First-principles data

According to DFT-r2SCAN, thoreaulite (Ta2SnO6) (pressurized to 10 GPa) (remark: doubtful) has an average electron effective mass of 1.67 m₀.